First-principles data

According to r2SCAN, Hg1 S1 Te1 Zn1 in R3m, no. 160 (at 2 GPa) has a V/N of 26 Å3/atom.
At the PET-OMAD-S (machine-learned potential) level, Cr1 O6 W1 in P4mm, no. 99 shows a V/N of 13 Å3/atom.
According to optB88-vdW, In1 Se4 Ta1 in P6̄m2, no. 187 has a V/N of 24 Å3/atom.
According to PBE, Ge1 Ni2 Pd2 Si3 in Pm, no. 6 has a V/N of 14 Å3/atom.
At the r2SCAN level, Mo1 W1 in Ama2, no. 40 shows a V/N of 16 Å3/atom.
At the r2SCAN level, Ge3 Pt2 in Pnma, no. 62 (under uniaxial strain of +1.6% in the [001] direction) shows a V/N of 18 Å3/atom.
At the LDA level, Cs1 Ga1 O2 in Fd3̄m, no. 227 (at 5 GPa) shows a V/N of 17 Å3/atom.
At the PBEsol level, AgCrSeTe in R3m shows a V/N of 26 Å3/atom.
At the PET-OMAD-S (machine-learned potential) level, Ir1 Mn3 in P6₃/mmc, no. 194 (under uniaxial strain of -0.75% in the [11̄00] direction) shows a V/N of 11 Å3/atom.
According to PET-OMat-S (machine-learned potential), Se1 Sn1 Te1 Zn1 in Pm, no. 6 has a V/N of 31 Å3/atom.
At the PBE+D3(BJ) level, S1 Sn1 Te1 in P6̄m2, no. 187 shows a V/N of 25 Å3/atom.
According to r2SCAN, Mg4 O8 Sn1 Zr1 in P2/m, no. 10 has a V/N of 11 Å3/atom.